Relaxed structures from a DFT study of these cases:
- the C-F pair (interstitial C and F off-centre on a vacant Mo site) in Mo (Im-3m); 108-site supercell
- interstitial C in Mo (Im-3m); 108-site supercell
- F off-centre on a vacant Mo site in Mo (Im-3m); 108-site supercell

They can include metastable forms, forms that only their symmetry keeps from distorting, and reference structures, such as a clean host or a free molecule. Many lattices were held, and may come from another functional. Learned potentials proposed many of the starting structures, and made any amorphous part.

A supercell with interstitial C and F in place of Mo (1 C, 1 F and 107 Mo atoms), relaxed in r2SCAN:
109
Lattice="0 -9.4647 -9.4647 9.4647 -9.4647 0 -9.4647 -9.4647 0" pbc="T T T"
Mo 0.048 -25.192 -9.454
Mo 6.262 -18.977 -9.454
Mo -3.154 -18.929 -9.453
Mo 0 -18.929 -9.453
Mo -3.154 -15.775 -9.453
Mo 0 -15.775 -9.453
Mo 6.262 -15.727 -9.454
Mo 0.048 -9.512 -9.454
F 7.887 -17.352 -9.053
Mo 1.57 -23.669 -7.9
Mo -1.577 -23.629 -7.898
Mo -4.738 -20.512 -7.883
Mo -1.577 -20.51 -7.884
Mo 1.583 -20.512 -7.883
Mo 4.739 -20.5 -7.9
Mo -7.854 -17.352 -7.898
Mo -4.735 -17.352 -7.884
Mo -1.577 -17.352 -7.877
Mo 1.58 -17.352 -7.884
Mo 4.699 -17.352 -7.898
Mo -4.738 -14.191 -7.883
Mo -1.577 -14.194 -7.884
Mo 1.583 -14.191 -7.883
Mo 4.739 -14.204 -7.9
Mo -1.577 -11.075 -7.898
Mo 1.57 -11.035 -7.9
C 7.887 -17.352 -6.543
Mo 6.386 -18.853 -6.365
Mo 6.386 -15.851 -6.365
Mo 9.388 -15.851 -6.365
Mo -0.076 -9.388 -6.365
Mo 0.004 -22.103 -6.307
Mo 3.155 -22.084 -6.312
Mo -3.163 -18.938 -6.31
Mo 0.009 -18.938 -6.31
Mo 3.173 -18.934 -6.307
Mo -6.328 -15.77 -6.307
Mo -3.163 -15.766 -6.31
Mo 0.009 -15.766 -6.31
Mo 3.173 -15.77 -6.307
Mo -3.159 -12.601 -6.307
Mo 0.004 -12.601 -6.307
Mo 3.155 -12.62 -6.312
Mo 6.306 -12.638 -6.307
Mo 3.137 -9.469 -6.307
Mo -1.577 -17.352 -4.766
Mo -1.577 -20.513 -4.738
Mo 1.586 -20.515 -4.729
Mo -4.739 -17.352 -4.738
Mo 1.584 -17.352 -4.738
Mo 4.744 -17.352 -4.728
Mo -7.891 -14.201 -4.743
Mo -4.741 -14.188 -4.729
Mo -1.577 -14.191 -4.738
Mo 1.586 -14.188 -4.729
Mo 4.736 -14.201 -4.743
Mo 7.887 -14.209 -4.728
Mo 4.724 -11.051 -4.729
Mo -4.728 -11.038 -4.743
Mo -1.577 -11.03 -4.728
Mo 1.573 -11.038 -4.743
Mo 1.566 -7.887 -4.728
Mo -1.577 -7.887 -4.453
Mo -0.001 -22.08 -3.157
Mo -3.153 -18.927 -3.163
Mo -0.002 -18.927 -3.163
Mo 3.15 -18.928 -3.157
Mo -6.305 -15.776 -3.157
Mo -3.153 -15.777 -3.163
Mo -0.002 -15.777 -3.163
Mo 3.15 -15.776 -3.157
Mo -6.31 -12.62 -3.162
Mo -3.153 -12.624 -3.157
Mo -0.001 -12.624 -3.157
Mo 3.155 -12.62 -3.162
Mo 6.311 -12.615 -3.157
Mo 3.159 -9.463 -3.157
Mo 6.287 -15.752 -3.132
Mo -3.178 -9.488 -3.132
Mo 0.023 -9.488 -3.132
Mo 0.023 -6.287 -3.132
Mo -1.577 -17.352 -1.708
Mo 1.582 -17.352 -1.582
Mo -4.723 -14.206 -1.571
Mo -1.577 -14.192 -1.582
Mo 1.568 -14.206 -1.571
Mo 4.721 -14.186 -1.581
Mo -4.744 -11.054 -1.581
Mo 1.589 -11.054 -1.581
Mo -7.896 -11.033 -1.571
Mo -1.577 -11.042 -1.57
Mo 4.742 -11.033 -1.571
Mo 7.887 -11.047 -1.582
Mo -4.732 -7.887 -1.57
Mo 1.577 -7.887 -1.57
Mo 4.727 -7.887 -1.582
Mo -1.577 -4.733 -1.57
Mo 1.589 -4.721 -1.581
Mo -1.577 -7.887 -1.518
Mo -3.156 -12.608 -0.002
Mo 0.001 -12.608 -0.002
Mo 3.155 -12.62 0
Mo -6.298 -9.466 -0.002
Mo 3.143 -9.466 -0.002
Mo -6.298 -6.309 -0.002
Mo 3.143 -6.309 -0.002
Mo -3.156 -3.167 -0.002
Mo 0.001 -3.167 -0.002
Mo 3.155 -3.155 0

A supercell with interstitial C and F in place of Mo (1 C, 1 F and 107 Mo atoms), relaxed in r2SCAN:
109
Lattice="0 -9.4647 -9.4647 9.4647 -9.4647 0 -9.4647 -9.4647 0" pbc="T T T"
Mo 3.157 -22.083 -9.453
Mo -6.309 -18.937 -9.459
Mo 3.154 -18.937 -9.459
Mo -6.312 -15.778 -9.457
Mo 3.157 -15.778 -9.457
Mo -3.154 -12.621 -9.458
Mo -0.001 -12.621 -9.458
Mo 3.153 -12.618 -9.453
Mo -3.157 -18.93 -9.445
Mo 0.002 -18.93 -9.445
Mo -3.16 -15.771 -9.436
Mo 0.005 -15.771 -9.436
Mo 7.887 -17.352 -8.211
Mo -1.577 -23.671 -7.912
Mo 1.573 -23.666 -7.883
Mo -4.741 -20.512 -7.893
Mo -1.577 -20.514 -7.882
Mo 1.586 -20.512 -7.893
Mo 4.737 -20.499 -7.878
Mo -7.898 -17.352 -7.896
Mo -4.741 -17.351 -7.881
Mo 1.586 -17.351 -7.881
Mo 4.743 -17.352 -7.896
Mo -1.577 -17.349 -7.879
Mo -4.738 -14.186 -7.883
Mo -1.577 -14.188 -7.876
Mo 1.583 -14.186 -7.883
Mo 4.737 -14.202 -7.883
Mo -1.577 -11.029 -7.892
Mo 1.572 -11.034 -7.878
Mo -0.004 -22.11 -6.306
Mo -3.16 -18.94 -6.312
Mo 0.006 -18.94 -6.312
Mo 3.174 -18.933 -6.308
Mo -6.317 -15.772 -6.309
Mo -3.16 -15.766 -6.307
Mo 0.005 -15.766 -6.307
Mo 3.162 -15.772 -6.309
Mo 6.352 -15.846 -6.349
Mo 9.422 -15.846 -6.349
Mo -6.312 -12.619 -6.298
Mo -3.156 -12.593 -6.308
Mo 0.001 -12.593 -6.308
Mo 3.157 -12.619 -6.298
Mo 6.314 -12.645 -6.306
Mo 3.136 -9.468 -6.308
Mo -3.078 -9.378 -6.259
Mo -0.077 -9.378 -6.259
C -1.577 -7.896 -6.163
Mo -1.577 -17.349 -4.755
Mo -1.577 -20.506 -4.738
Mo 1.577 -20.517 -4.738
Mo -4.731 -17.354 -4.738
Mo 1.576 -17.354 -4.738
Mo 4.708 -17.37 -4.713
Mo -7.888 -14.216 -4.729
Mo -4.732 -14.191 -4.737
Mo -1.577 -14.179 -4.738
Mo 1.578 -14.191 -4.737
Mo 4.733 -14.216 -4.729
Mo 7.887 -14.138 -4.712
Mo 4.732 -11.052 -4.738
Mo -4.728 -11.038 -4.723
Mo -1.577 -11.02 -4.693
Mo 1.573 -11.038 -4.723
Mo 1.602 -7.906 -4.713
F -1.577 -6.755 -4.139
Mo -3.156 -18.937 -3.171
Mo 0.001 -18.937 -3.171
Mo 3.142 -18.934 -3.155
Mo -6.282 -15.771 -3.151
Mo -3.151 -15.773 -3.176
Mo -0.004 -15.773 -3.176
Mo 3.127 -15.771 -3.151
Mo -6.307 -12.618 -3.153
Mo -3.155 -12.621 -3.157
Mo 0.001 -12.621 -3.157
Mo 3.152 -12.618 -3.153
Mo 6.309 -12.636 -3.153
Mo 3.167 -9.469 -3.155
Mo 0 -3.171 -3.153
Mo 6.166 -15.807 -3.073
Mo -3.166 -9.469 -3.122
Mo 0.011 -9.469 -3.122
Mo 0.144 -6.343 -3.073
Mo -1.577 -17.35 -1.658
Mo 1.576 -17.351 -1.588
Mo -4.739 -14.179 -1.581
Mo -1.577 -14.189 -1.594
Mo 1.584 -14.179 -1.581
Mo 4.72 -14.197 -1.56
Mo -7.875 -11.053 -1.577
Mo 4.72 -11.053 -1.577
Mo -4.721 -11.026 -1.583
Mo -1.577 -11.041 -1.57
Mo 1.566 -11.026 -1.583
Mo 7.887 -11.044 -1.59
Mo -4.749 -7.886 -1.559
Mo 1.594 -7.886 -1.559
Mo 4.734 -7.886 -1.588
Mo 1.59 -4.732 -1.56
Mo -1.577 -7.917 -1.515
Mo -1.577 -4.73 -1.542
Mo -3.178 -15.745 -0.047
Mo 0.023 -15.745 -0.047
Mo -3.155 -12.61 -0.001
Mo 0 -12.61 -0.001
Mo -9.441 -9.494 -0.033
Mo 6.286 -9.494 -0.033

A supercell with interstitial C and F in place of Mo (1 C, 1 F and 107 Mo atoms), relaxed in r2SCAN:
109
Lattice="0 -9.4647 -9.4647 9.4647 -9.4647 0 -9.4647 -9.4647 0" pbc="T T T"
Mo 3.154 -22.086 -9.46
Mo 3.152 -18.936 -9.453
Mo 3.164 -15.784 -9.451
Mo -3.161 -12.623 -9.453
Mo -0.009 -12.611 -9.451
Mo -3.159 -18.934 -9.445
Mo 0.002 -18.931 -9.444
Mo -3.157 -15.772 -9.444
Mo 0.012 -15.763 -9.448
Mo 7.976 -17.264 -8.268
Mo -1.574 -23.652 -7.914
Mo 1.584 -23.655 -7.884
Mo -4.736 -20.511 -7.883
Mo -1.58 -20.515 -7.879
Mo 1.57 -20.513 -7.883
Mo -4.74 -17.354 -7.879
Mo -1.579 -17.353 -7.862
Mo -7.877 -17.349 -7.914
Mo 1.58 -17.35 -7.88
Mo 4.721 -17.328 -7.861
Mo -4.739 -14.205 -7.883
Mo -1.575 -14.195 -7.88
Mo 1.583 -14.191 -7.874
Mo 4.735 -14.194 -7.888
Mo -1.554 -11.053 -7.861
Mo 1.581 -11.04 -7.888
Mo 4.68 -20.559 -7.836
F 6.173 -19.066 -7.391
Mo -0.004 -22.107 -6.313
Mo 3.15 -22.089 -6.312
Mo -3.165 -18.939 -6.314
Mo 0 -18.939 -6.311
Mo 3.137 -18.928 -6.278
C 7.869 -17.37 -6.338
Mo -6.332 -15.779 -6.313
Mo -3.164 -15.775 -6.311
Mo 0.008 -15.766 -6.316
Mo 3.184 -15.788 -6.317
Mo 6.353 -15.835 -6.3
Mo -3.154 -12.637 -6.278
Mo -0.013 -12.591 -6.317
Mo 3.148 -12.626 -6.312
Mo 6.306 -12.645 -6.311
Mo 3.129 -9.469 -6.311
Mo -0.061 -9.422 -6.3
Mo -0.012 -6.322 -6.307
Mo -1.577 -17.351 -4.759
Mo -1.578 -20.515 -4.739
Mo 1.569 -20.514 -4.732
Mo -4.741 -17.353 -4.739
Mo 4.737 -17.362 -4.714
Mo 1.579 -17.347 -4.739
Mo -7.888 -14.198 -4.718
Mo -4.74 -14.205 -4.732
Mo -1.573 -14.196 -4.739
Mo 1.584 -14.191 -4.74
Mo 4.732 -14.192 -4.731
Mo 7.886 -14.196 -4.706
Mo -4.739 -11.049 -4.735
Mo -1.587 -11.037 -4.714
Mo 1.582 -11.042 -4.731
Mo 4.728 -11.047 -4.736
Mo 1.579 -7.889 -4.706
Mo -1.574 -7.884 -4.406
Mo -3.16 -18.935 -3.193
Mo 0 -18.933 -3.181
Mo -3.158 -15.774 -3.181
Mo 0.017 -15.757 -3.182
Mo 3.17 -15.787 -3.178
Mo -6.3 -12.61 -3.166
Mo -3.162 -12.619 -3.156
Mo -0.013 -12.605 -3.178
Mo 3.143 -12.631 -3.154
Mo 6.302 -12.62 -3.157
Mo -6.31 -9.472 -3.156
Mo 3.155 -9.472 -3.157
Mo 3.149 -6.303 -3.152
Mo 0.007 -3.161 -3.152
Mo -3.185 -9.495 -3.119
Mo 0.02 -9.492 -3.107
Mo -3.182 -6.29 -3.107
Mo 0.022 -6.288 -3.113
Mo -1.574 -17.348 -1.688
Mo 1.592 -17.353 -1.607
Mo -4.734 -14.188 -1.587
Mo -1.578 -14.182 -1.607
Mo 1.596 -14.178 -1.599
Mo 4.737 -14.19 -1.567
Mo -7.878 -11.044 -1.587
Mo -4.737 -11.047 -1.562
Mo -1.578 -11.041 -1.553
Mo 1.585 -11.038 -1.567
Mo 4.732 -11.042 -1.571
Mo 7.885 -11.042 -1.589
Mo -4.732 -7.888 -1.553
Mo 1.587 -7.889 -1.554
Mo 4.732 -7.89 -1.589
Mo -1.58 -4.723 -1.554
Mo 1.583 -4.727 -1.563
Mo -1.569 -7.879 -1.477
Mo -3.183 -15.741 -0.055
Mo 0.042 -15.733 -0.059
Mo -9.431 -9.492 -0.055
Mo 6.297 -9.478 -0.114
Mo 3.156 -15.769 -0.011
Mo -3.162 -12.618 0
Mo 0.006 -12.618 -0.011
Mo -6.308 -9.471 0
Mo 3.146 -3.164 -0.007

A supercell with interstitial C and F in place of Mo (1 C, 1 F and 107 Mo atoms), relaxed in r2SCAN:
109
Lattice="0 -9.4647 -9.4647 9.4647 -9.4647 0 -9.4647 -9.4647 0" pbc="T T T"
Mo -3.155 -22.091 -9.451
Mo 0 -22.091 -9.451
Mo -3.158 -12.621 -9.464
Mo 0.003 -12.621 -9.464
Mo -3.158 -18.93 -9.442
Mo 0.004 -18.93 -9.442
Mo -3.159 -15.773 -9.44
Mo 0.004 -15.773 -9.44
Mo 7.887 -17.368 -8.284
Mo 1.592 -23.657 -7.907
Mo -4.731 -20.517 -7.877
Mo -1.577 -20.512 -7.895
Mo 1.576 -20.517 -7.877
Mo 4.732 -20.5 -7.881
Mo -4.74 -17.355 -7.876
Mo 1.585 -17.355 -7.876
Mo -7.885 -17.348 -7.911
Mo -1.577 -17.35 -7.858
Mo 4.73 -17.348 -7.911
Mo -4.732 -14.191 -7.877
Mo -1.577 -14.185 -7.868
Mo 1.577 -14.191 -7.877
Mo 4.717 -14.192 -7.907
Mo -1.577 -11.041 -7.908
Mo 1.578 -11.036 -7.881
F -1.577 -23.759 -6.788
Mo -3.191 -22.067 -6.339
Mo 0.036 -22.067 -6.339
Mo -3.161 -18.93 -6.31
Mo 0.006 -18.93 -6.31
Mo 3.17 -18.929 -6.317
Mo 6.344 -18.894 -6.31
C 7.887 -17.278 -6.345
Mo -9.388 -15.859 -6.338
Mo 6.233 -15.859 -6.338
Mo -6.306 -15.777 -6.308
Mo -3.156 -15.766 -6.309
Mo 0.002 -15.766 -6.309
Mo 3.151 -15.777 -6.308
Mo -6.297 -12.619 -6.308
Mo -3.151 -12.596 -6.308
Mo -0.004 -12.596 -6.308
Mo 3.143 -12.619 -6.308
Mo 3.139 -9.464 -6.317
Mo -0.034 -9.429 -6.31
Mo 1.573 -20.52 -4.751
Mo -1.577 -17.35 -4.758
Mo 4.737 -11.055 -4.751
Mo -1.577 -20.513 -4.749
Mo -4.743 -17.358 -4.731
Mo 1.588 -17.358 -4.731
Mo 4.735 -17.343 -4.72
Mo -7.881 -14.193 -4.736
Mo -4.734 -14.19 -4.735
Mo -1.577 -14.186 -4.728
Mo 1.579 -14.19 -4.735
Mo 4.726 -14.193 -4.736
Mo -4.736 -11.033 -4.719
Mo -1.577 -11.035 -4.707
Mo 1.582 -11.033 -4.719
Mo 1.575 -7.879 -4.72
Mo 7.887 -14.187 -4.612
Mo -1.577 -7.882 -4.391
Mo 0.001 -22.086 -3.161
Mo -3.155 -18.936 -3.184
Mo 0 -18.936 -3.184
Mo -6.304 -15.768 -3.157
Mo -3.157 -15.77 -3.181
Mo 0.002 -15.77 -3.181
Mo 3.149 -15.768 -3.157
Mo -6.307 -12.623 -3.154
Mo -3.155 -12.624 -3.156
Mo 0 -12.624 -3.156
Mo 3.152 -12.623 -3.154
Mo 6.309 -12.621 -3.161
Mo -6.312 -9.468 -3.157
Mo 3.157 -9.468 -3.157
Mo 6.284 -15.746 -3.107
Mo -3.177 -9.494 -3.101
Mo 0.022 -9.494 -3.101
Mo 0.025 -6.281 -3.107
Mo -1.577 -17.347 -1.69
Mo 1.576 -17.342 -1.588
Mo -4.734 -14.19 -1.583
Mo -1.577 -14.194 -1.56
Mo 1.579 -14.19 -1.583
Mo 4.725 -14.188 -1.565
Mo -4.726 -11.06 -1.551
Mo -1.577 -11.055 -1.55
Mo 1.571 -11.06 -1.551
Mo -7.866 -11.04 -1.593
Mo 4.711 -11.04 -1.593
Mo 7.887 -11.049 -1.598
Mo -4.745 -7.897 -1.562
Mo 1.591 -7.897 -1.562
Mo 4.734 -7.877 -1.588
Mo 1.585 -4.723 -1.565
Mo -1.577 -7.886 -1.475
Mo -1.577 -4.727 -1.532
Mo -9.428 -9.502 -0.063
Mo 6.273 -9.502 -0.063
Mo -3.188 -15.747 -0.05
Mo 0.033 -15.747 -0.05
Mo 3.162 -12.618 -0.003
Mo -6.301 -9.47 -0.004
Mo 3.146 -9.47 -0.004
Mo -6.296 -6.31 -0.002
Mo 3.141 -6.31 -0.002
Mo 3.148 -3.153 -0.003
